- CoGaGe [#129], -1.2% equibiaxial strain in (001): GGA-PBEsol cell volume per atom 14 Å³/atom